With ωB97M-V/SMD//B3LYP-D4, we obtain for the intermediate in the aqueous cleavage of the Si-C bond of SiF3-CH(SiH3)2 (a cluster model of SiC or SiCO) by acid hydrolysis with H3O⁺ (3 further explicit waters, etchant at 1 mol/L, associative path; at this point: adduct) a Wiberg index of the scissile Si–C bond to the leaving group of 0.74, a central Si atomic charge (IAO) of 1.92 e, a q_IAO(leaving C) of -1.31 e and a Wiberg bond index (WBI) for the new Si-O bond of 0.64. Calculations on the intermediate in the aqueous cleavage of the Si-C bond of Si(OH)3-C(SiH3)3 (a cluster model of SiC or SiCO) by acid hydrolysis with H3O⁺ (3 further explicit waters, etchant at 1 mol/L, associative path; at this point: adduct) with ωB97M-V/SMD//B3LYP-D4 (remark: a structure keeps a stray imaginary mode) yield a Wiberg index of the scissile Si–C bond to the leaving group of 0.71, a central Si atomic charge (IAO) of 1.79 e and a q_IAO(leaving C) of -1.44 e. Calculations on the second transition state in the aqueous oxidation of the Si-C bond of SiF3-CH3 (a cluster model of a low-k organosilicate) by H2O2 with F⁻ (3 further explicit waters, etchant at 1 mol/L, its parts already together, multistep oxidation; at this point: Si-O forms, C-O forms, Si-C breaks, O-O breaks and H transfer) with ωB97M-V/SMD//B3LYP-D4 (remark: probably too high, as this functional overestimates saddles with a long O-O bond) yield a Wiberg index of the scissile Si–C bond to the leaving group of 0.52, a central Si atomic charge (IAO) of 1.90 e, a q_IAO(leaving C) of -0.80 e and a forming-bond Si–O Wiberg index of 0.34. Calculations on the second intermediate in the aqueous cleavage of the Si-C bond of SiF3-CH3 (a cluster model of a low-k organosilicate) by water (2 further explicit waters, in pure water, associative path; at this point: adduct) with ωB97M-V/SMD//B3LYP-D4 yield a Wiberg index of the scissile Si–C bond to the leaving group of 0.78, a central Si atomic charge (IAO) of 1.92 e, a q_IAO(leaving C) of -0.94 e and a Wiberg bond index (WBI) for the new Si-O bond of 0.64. Calculations on the second intermediate in the aqueous cleavage of the Si-C bond of Si(NH2)3-CH2SiH3 (a cluster model of SiCN) by acid hydrolysis with H3O⁺ (3 further explicit waters, etchant at 1 mol/L, associative path; at this point: adduct) with ωB97M-V/SMD//B3LYP-D4 yield a Wiberg index of the scissile Si–C bond to the leaving group of 0.72, a central Si atomic charge (IAO) of 1.67 e and a q_IAO(leaving C) of -1.08 e. With ωB97M-V/SMD//B3LYP-D4, we obtain for the first transition state in the aqueous cleavage of the Si-C bond of SiF3-CH3 (a cluster model of a low-k organosilicate) by HF2⁻ (2 further explicit waters, etchant at 1 mol/L, associative path; at this point: Si-F forms and H transfer) a Wiberg index of the scissile Si–C bond to the leaving group of 0.84, a central Si atomic charge (IAO) of 2.01 e, a q_IAO(leaving C) of -0.95 e and a forming-bond Si–F Wiberg index of 0.07. With ωB97M-V/SMD//B3LYP-D4, we obtain for the first transition state in the aqueous cleavage of the Si-C bond of Si(CH2SiH3)2F-CH2SiH3 (a cluster model of SiC or SiCO) by water (3 further explicit waters, in pure water, associative path; at this point: Si-O forms) a Wiberg index of the scissile Si–C bond to the leaving group of 0.74, a central Si atomic charge (IAO) of 1.59 e, a q_IAO(leaving C) of -1.09 e and a forming-bond Si–O Wiberg index of 0.37. Calculations on the transition state in the aqueous cleavage of the Si-C bond of Si(OH)3-CH2CH2SiH3 (a cluster model of SiC or SiCO) by water (3 further explicit waters, in pure water, direct path with no adduct; at this point: Si-O forms, Si-C breaks and 4 H transfers) with ωB97M-V/SMD//B3LYP-D4 yield a Wiberg index of the scissile Si–C bond to the leaving group of 0.38, a central Si atomic charge (IAO) of 1.82 e, a q_IAO(leaving C) of -0.72 e and a forming-bond Si–O Wiberg index of 0.57. Calculations on the intermediate in the aqueous cleavage of the Si-C bond of Si(OSiH3)3-CH3 (a cluster model of a low-k organosilicate) by HF with H3O⁺ (3 further explicit waters, etchant at 1 mol/L, its parts already together, associative path; at this point: adduct) with ωB97M-V/SMD//B3LYP-D4 yield a Wiberg index of the scissile Si–C bond to the leaving group of 0.80, a central Si atomic charge (IAO) of 1.79 e, a q_IAO(leaving C) of -0.91 e and a Wiberg bond index (WBI) for the new Si-F bond of 0.34. Calculations on the second transition state in the aqueous cleavage of the Si-C bond of Si(OH)F2-CH3 (a cluster model of a low-k organosilicate) by water (3 further explicit waters, in pure water, associative path; at this point: Si-C breaks and 2 H transfers) with ωB97M-V/SMD//B3LYP-D4 yield a Wiberg index of the scissile Si–C bond to the leaving group of 0.44, a central Si atomic charge (IAO) of 1.92 e and a q_IAO(leaving C) of -0.90 e. Calculations on the second transition state in the aqueous oxidation of the Si-C bond of SiF3-CH3 (a cluster model of a low-k organosilicate) by HO2⁻ (3 further explicit waters, etchant at 1 mol/L, multistep oxidation; at this point: Si-O forms, C-O forms, Si-C breaks, O-O breaks and H transfer) with ωB97M-V/SMD//B3LYP-D4 (remark: probably too high, as this functional overestimates saddles with a long O-O bond) yield a Wiberg index of the scissile Si–C bond to the leaving group of 0.39, a central Si atomic charge (IAO) of 2.00 e and a q_IAO(leaving C) of -0.71 e. With ωB97M-V/SMD//B3LYP-D4, we obtain for the intermediate in the aqueous cleavage of the Si-C bond of Si(OSiH3)2(OH)-CH3 (a cluster model of a low-k organosilicate) by HF (3 further explicit waters, etchant at 1 mol/L, associative path; at this point: adduct) a Wiberg index of the scissile Si–C bond to the leaving group of 0.77, a central Si atomic charge (IAO) of 1.81 e, a q_IAO(leaving C) of -0.92 e and a Wiberg bond index (WBI) for the new Si-F bond of 0.46.